Formula & Space group & Method & Result \\
\hline
Ba$_2$Hg$_3$Sn & Cm, monoclinic & DFT-r2SCAN & imaginary part of the interband dielectric function at 0.5 eV 25; imaginary part of the interband dielectric function at 0.75 eV 25; imaginary part of the interband dielectric function at 1 eV 25; imaginary part of the interband dielectric function at 1.25 eV 33; imaginary part of the interband dielectric function at 1.5 eV 26; imaginary part of the interband dielectric function at 2 eV 20 \\
CuCoCr$_4$S$_8$ & F$\bar{4}$3m, cubic & DFT-r2SCAN & imaginary part of the interband dielectric function at 3 eV 8.1; imaginary part of the interband dielectric function at 5 eV 6.3 \\
SrPtAu$_{11}$ & C2/m, monoclinic & DFT-r2SCAN & imaginary part of the interband dielectric function at 0.5 eV 48; imaginary part of the interband dielectric function at 0.75 eV 42; imaginary part of the interband dielectric function at 1 eV 37; imaginary part of the interband dielectric function at 1.25 eV 31; imaginary part of the interband dielectric function at 1.5 eV 21; imaginary part of the interband dielectric function at 2 eV 14 \\
ZrFe$_3$Ge$_2$ & P6$_3$/mmc, hexagonal & DFT-r2SCAN & imaginary part of the interband dielectric function at 0.5 eV 75; imaginary part of the interband dielectric function at 0.75 eV 48; imaginary part of the interband dielectric function at 1 eV 29; imaginary part of the interband dielectric function at 1.25 eV 28; imaginary part of the interband dielectric function at 1.5 eV 29; imaginary part of the interband dielectric function at 2 eV 20 \\
Ti$_8$C$_4$N & R$\bar{3}$m, rhombohedral & DFT-r2SCAN & imaginary part of the interband dielectric function at 0.5 eV 76; imaginary part of the interband dielectric function at 0.75 eV 43; imaginary part of the interband dielectric function at 1 eV 25; imaginary part of the interband dielectric function at 1.25 eV 21; imaginary part of the interband dielectric function at 1.5 eV 22; imaginary part of the interband dielectric function at 2 eV 14 \\
ScMo$_6$S$_8$ & R$\bar{3}$, rhombohedral & DFT-r2SCAN & imaginary part of the interband dielectric function at 0.5 eV 9.5; imaginary part of the interband dielectric function at 0.75 eV 3.0; imaginary part of the interband dielectric function at 1 eV 2.7; imaginary part of the interband dielectric function at 1.25 eV 8.9; imaginary part of the interband dielectric function at 1.5 eV 11; imaginary part of the interband dielectric function at 2 eV 16 \\
Ca3MgIn2 & P4/mmm & DFT-r2SCAN & imaginary part of the interband dielectric function at 0.5 eV 50; imaginary part of the interband dielectric function at 0.75 eV 23; imaginary part of the interband dielectric function at 1 eV 21; imaginary part of the interband dielectric function at 1.25 eV 15; imaginary part of the interband dielectric function at 1.5 eV 11; imaginary part of the interband dielectric function at 2 eV 12 \\
ScTaFe$_4$ & F$\bar{4}$3m, cubic & DFT-r2SCAN & imaginary part of the interband dielectric function at 0.5 eV 29; imaginary part of the interband dielectric function at 0.75 eV 36; imaginary part of the interband dielectric function at 1 eV 39; imaginary part of the interband dielectric function at 1.25 eV 29; imaginary part of the interband dielectric function at 1.5 eV 36; imaginary part of the interband dielectric function at 2 eV 31 \\
Y$_2$Ir$_5$SnSi$_2$ & P4/mbm, tetragonal & DFT-r2SCAN & imaginary part of the interband dielectric function at 3 eV 12; imaginary part of the interband dielectric function at 5 eV 10 \\
Sr$_2$Ni$_{12}$P$_7$ & P$\bar{6}$, hexagonal & DFT-r2SCAN & imaginary part of the interband dielectric function at 0.5 eV 77; imaginary part of the interband dielectric function at 0.75 eV 46; imaginary part of the interband dielectric function at 1 eV 40; imaginary part of the interband dielectric function at 1.25 eV 29; imaginary part of the interband dielectric function at 1.5 eV 20; imaginary part of the interband dielectric function at 2 eV 15 \\
MgAlB4 & Pbam & DFT-r2SCAN & imaginary part of the interband dielectric function at 0.5 eV 8.9; imaginary part of the interband dielectric function at 0.75 eV 9.6; imaginary part of the interband dielectric function at 1 eV 8.4; imaginary part of the interband dielectric function at 1.25 eV 15; imaginary part of the interband dielectric function at 1.5 eV 9.6; imaginary part of the interband dielectric function at 2 eV 13 \\
CaPtSi3 & I4mm & DFT-r2SCAN & imaginary part of the interband dielectric function at 0.5 eV 39; imaginary part of the interband dielectric function at 0.75 eV 50; imaginary part of the interband dielectric function at 1 eV 40; imaginary part of the interband dielectric function at 1.25 eV 36; imaginary part of the interband dielectric function at 1.5 eV 23; imaginary part of the interband dielectric function at 2 eV 13 \\
Hf$_2$WAu & P4/mmm, tetragonal & DFT-r2SCAN & imaginary part of the interband dielectric function at 0.5 eV 58; imaginary part of the interband dielectric function at 0.75 eV 35; imaginary part of the interband dielectric function at 1 eV 22; imaginary part of the interband dielectric function at 1.25 eV 20; imaginary part of the interband dielectric function at 1.5 eV 18; imaginary part of the interband dielectric function at 2 eV 14 \\
ordered Ag$_2$Te$_{0.5}$S$_{0.5}$ & C2/c, monoclinic & DFT-r2SCAN & imaginary part of the interband dielectric function at 0.5 eV 3.7; imaginary part of the interband dielectric function at 0.75 eV 3.7; imaginary part of the interband dielectric function at 1 eV 3.7; imaginary part of the interband dielectric function at 1.25 eV 4.5; imaginary part of the interband dielectric function at 1.5 eV 5.5; imaginary part of the interband dielectric function at 2 eV 8.2 \\
MgPtCuGa & F$\bar{4}$3m, cubic & DFT-r2SCAN & imaginary part of the interband dielectric function at 3 eV 13; imaginary part of the interband dielectric function at 5 eV 6.4 \\
Sc4Pd2InGa & R-3m & DFT-r2SCAN & imaginary part of the interband dielectric function at 3 eV 9.2; imaginary part of the interband dielectric function at 5 eV 13 \\